Simulation summary

Compound, Case, Theory, Nearest surface Rh distance from adsorbate C [Å], Longest rhodium-carbon bond length in the adsorbate [Å], Maximum C-C bond length within the adsorbate [Å]
Rh(cod)Cp adsorbed on Rh(111) precovered with 1.3 (Cp) per nm², "1.57 nm² cell, cod: 1,5-cyclooctadiene", rev-vdW-DF2, 2.22, 2.44, 1.54